* β-Sn3N4(0001) slab, 5.2 Å thick layer: DFT-PBEsol (remark: doubtful: the gap is so narrow that the bands may be crossed or inverted) calculated electronic band gap 0.06 eV; vs experimental value: bulk Sn3N4 (γ, spinel, Fd-3m): band gap 1.6 eV (direct, approximate)